DFT results

* gas-phase reaction BF3(SMe2) → BF3 + Me2S: a collision-limit estimate on PBE0-D3(BJ) (remark: not checked against measurements) log10 of an upper bound on the high-pressure rate constant in s⁻¹ at 200 °C 12.6
* gas-phase reaction ZnMe(OtBu) → ZnMe(OH) + Me2C=CH2: PBE0-D3(BJ) (remark: not checked against measurements) 298 K reaction enthalpy 61.2 kJ/mol, molar reaction entropy Δ_rS_m at 298 K and 1 bar 174 J/(mol K)